Crystal; Symmetry; System; Theory; Result
Hf₂ZrSn₂S₁₀; Cm, no. 8; neutral Va_S (site 3 of 10), periodic cell with 30 atoms; LDA; theoretical E_gap (HOMO-LUMO) 0.000 eV
Al5AsSb4; Imm2; neutral Sb vacancy (site 1 of 2), 50-atom cell; HISS; "theoretical E_gap (HOMO-LUMO) 0.561 eV; total spin moment m_s of the cell 1 μ_B; maximum spin magnetic moment on a single atom 0.173 μ_B"
RbAgHgSe₂; C2/m, no. 12; Mg_Ag, 1-in-6 replacement; PBEsol; theoretical E_gap (HOMO-LUMO) 0.000 eV
FeSi2; Cmce; Co substituting for Si (site 1 of 2), 1 in 16; vdW-DF2; theoretical E_gap (HOMO-LUMO) 0.000 eV
stannite copper cadmium tin sulfide; I4̄2m, no. 121; -; revM06; theoretical E_gap (HOMO-LUMO) 2.675 eV
ScNi₂B; P3₂12, no. 153; Co_Ni, 1-in-18 replacement; HSE06; theoretical E_gap (HOMO-LUMO) 0.000 eV
Bi₃Sb₃O₃AsS₅; Cm, no. 8; two dopants in close proximity; HSE06+D3(BJ); theoretical E_gap (HOMO-LUMO) 0.000 eV
TiSnS4; P2221; Al substituting for Sn, 1 in 4; HSE06; "theoretical E_gap (HOMO-LUMO) 1.284 eV; total spin moment m_s of the cell 1 μ_B; maximum spin magnetic moment on a single atom 0.311 μ_B"